Q: What does r²SCAN on r²SCAN+rVV10 geometries give for a C atom (in C3H7O; bonded to H, O and 2 C) of reacted iPrOH (split into C3H7O (on Hf) and H (on O)) on HfO2(001) (monoclinic, clean surface) (surface concentration Γ = 0.95 nm⁻²) (remark: the surface is metastable, as it has a lower form; other products may be lower)?
A: The Bader effective charge of carbon in the ground state is 0.52 e, the Bader atomic charge q(C) in the core-hole final state, hole charge counted is -0.56 e and the number of electrons gained by the adsorbate on core-hole formation from Bader analysis, which overestimates the charge transfer is 0.16.

Task: estimate the r²SCAN on r²SCAN+rVV10 geometries result for a Cl atom (in BCl2; bonded to B; one of 2 alike) of reacted BCl3 (split into BCl2 (on O) and CH3Cl (with CH3 from the slab, with no bond to the surface)) on α-cristobalite SiO2(101) with 4.9 OCH3 per nm² (coverage 0.61 per nm²) (remark: other products may be lower).
Answer: Bader effective charge of chlorine in the ground state -0.70 e, Bader atomic charge q(Cl) in the core-hole final state, hole charge counted 0.05 e and number of electrons gained by the adsorbate on core-hole formation from Bader analysis, which overestimates the charge transfer 0.14

Task: estimate the r²SCAN ΔSCF result for a vacancy of O next to interstitial H in rutile TiO2 (P42/mnm) (charge +1, atom: O with 3 Ti at 1.84 to 2.01 Å, 3.9 Å from the defect) (remark: such values missed their lab check; the H fills the vacancy).
Answer: O 1s core-electron binding energy shift (ΔCEBE) relative to the pristine lattice 0.22 eV, O 1s initial-state CLS vs. defect-free bulk 0.19 eV and ΔE_B(O 1s) due to final-state effects (vs. the pristine host) 0.03 eV

Q: What does rev-vdW-DF2 give for the decomposition of surface-bound CH3N to surface-bound CH3 and nitrogen adatom on Pt(111) (remark: not checked against measurements)?
A: The ΔE of reaction with adsorbates at infinite separation is 0.42 eV.

Task: estimate the r²SCAN molecular dynamics result for one impact of a neutral 25 eV Ar atom on β-Si3N4(0001) with 6.0 NH2 and 6.0 NH per nm², after 6.0 exchanges per nm² of NH2 for F (incident along the normal, on a line that passes 0.14 Å from H 0.7 Å above the top and 0.53 Å from N 0.2 Å below the top, slab at 0 K) (remark: not checked against measurements; a longer run might end differently; one trajectory, not a mean).
Answer: final number of broken substrate bonds 0.00

Q: What does HSE06 ΔSCF on r²SCAN+rVV10 geometries give for a C atom (bonded to 2 H and 2 C; one of 2 alike) of intact adsorbed BuSH on bare monoclinic ZrO2(-111) (coverage 0.75 per nm²) (remark: not checked against measurements; at best metastable, as a reacted form is lower)?
A: The core-level C 1s binding-energy shift (relative to C bonded to 2 H and 2 C in gaseous BuSH, the lower in binding energy of 2 such) is -0.78 eV.

Q: What does harmonic transition-state theory on RPBE//rev-vdW-DF2 give for the decomposition of adsorbed RhCl(CO)2 to adsorbed RhCl(CO) and CO over the rhodium (211) surface with 7.5 preadsorbed CO per square nanometer (in-plane cell area 1.07 nm²) (remark: the saddle has no imaginary mode on a rigid slab; any barrier to entering the layer is left out; the saddle is mainly another motion than the bond's breaking; may be too fast, as any rise to the separated fragments isn't counted)?
A: The log10(reaction probability per collision from the gas) at 300 °C, site blocking by the layer ignored is -0.9.

Q: What does PBEsol on HSE06 geometries give for chromium at the gallium position in GaAs (charge -1, spin 2, about Cs symmetry, nucleus: Ga with 4 As at 2.41 to 2.46 Å, 4.07 Å from the atom with the most spin, mean of 2 alike)?
A: The Voronoi spin population of the atom is 0.019 electrons.

Task: estimate the HSE result for an O dangling bond (backed by one Si) with added F near the interface of SiO2 on Si(001) (model 2) (at a depth of 3.8 Å in amorphous SiO2 from interface 2) (remark: one site in one model; one charge is only metastable; a lower structure may be missing; the passivant doesn't stay bonded at the defect; the defect moves or rebonds away from this site; its depth differs with its charge; this method missed its lab check).
Answer: defect level (-1/-2) above E_V of silicon 1.32 eV

Q: What does rev-vdW-DF2//r²SCAN+rVV10 give for the reaction O-H* + InMe3 → O-InMe2* + CH4 (first ligand exchange) on AlN(10-10), with one OH on each top Al and one H on each top N (0.93 nm² cell) (remark: r2SCAN+rVV10 missed its lab check on barriers)?
A: The activation barrier from the adsorbed state is 0.59 eV, the ΔE_TS with reactants at infinite separation as reference is -0.19 eV, the E_b,rev referenced to the adsorbed products is 1.59 eV and the overall activation energy, largest rise from any state to a later one, with desorption included is 0.59 eV.

Q: What does G0W0@ωB97X-D3(BJ)//ωB97X-D3(BJ) give for gaseous InHI2 (name: hydridodiiodoindium) (remark: not checked against measurements)?
A: The binding energy of the occupied level numbered 8 from the HOMO, degenerate sets counted once is 21.2 eV and the binding energy of the occupied level numbered 9 from the HOMO, degenerate sets counted once is 25.7 eV.

Task: estimate the HSE result for S on O's site in HfZrO4 (Pc) (on the O site with 2 Hf + 2 Zr neighbours at a mean 2.19 Å, net spin 0 μB at charge +6 and 1 μB at charge +5) (remark: it has rearranged away from the named sites; one charge is never the lowest (negative U); an unsure charge correction; a lower structure may be missing; the host also self-traps holes; such energies were too low in their lab check).
Answer: classical (Franck-Condon) emission energy for radiative hole capture at charge +5 0.51 eV and vertical excitation energy from the VBM to the defect level, initial charge state +6 4.56 eV

Q: What does r²SCAN ΔSCF on r²SCAN+rVV10 geometries give for a C atom (in C2H5Zn; bonded to 3 H and C) of the adsorbed product of the step ZnEt2 → ZnEt* + Et* on clean Ni(111) surface (surface concentration Γ = 1.20 nm⁻²) (remark: its lab check passed, but had no case like this; the product may have lower forms; the hole is probably overscreened in this small cell; a charge-transfer final state, so the main line may lie higher)?
A: The C 1s BE (vs. E_F, one-point calibration to experiment) is 284.28 eV.

Task: estimate the GGA-PBEsol result for wurtzite-structure Al0.75Sc0.25N with 6.25% cation-site occupancy by hafnium and 2.08% charge-compensating metal-site vacancies (biaxially strained (+1%) (0001) film, single Al32Sc12Hf3N48 SQS, coherent polarization reversal through the layered hexagonal phase) (remark: not checked against measurements).
Answer: ferroelectric switching energy barrier 108.1 meV per formula unit, energy of the switched state relative to the initial state, with the dopant sites unchanged 8.0 meV per formula unit and spontaneous polarization P_s (half the switched charge along c) 91.3 μC cm⁻²

Task: estimate the r²SCAN result for a Ga atom (bonded to 5 O; 3.85 Å from the defect) at an O vacancy (charge 0; the missing O was bonded to 2 Ga and 1 Zn; nearest metals Ga at 1.4 Å, Ga at 1.5 Å, Zn at 2.1 Å, Zn at 3.1 Å and Ga at 3.1 Å) in a-Ga-Zn-O (cation ratio Ga:Zn = 2:1) (remark: not checked against measurements; a learned potential made the glass; with the core hole its sign may differ).
Answer: initial-state Ga 1s binding energy relative to the average for gallium in the defect-free film 0.10 eV and initial-state Ga 1s core-level binding energy shift relative to the same atom in the defect-free structure -0.07 eV

Q: What does PBEsol ΔSCF on r²SCAN+rVV10 geometries give for an In atom (bonded to O of the surface) of adsorbed InCp (with a ligand detached from its metal) on bare amorphous InGaZnO4 (coverage 0.86 per nm²) (remark: its lab check passed, but had no case like this; one small patch, and a learned potential made the glass; partly dissociated, with a bond stretched by over 18%)?
A: The In 3d5/2 chemical shift referenced to the substrate's own In 3d5/2 line is 0.71 eV.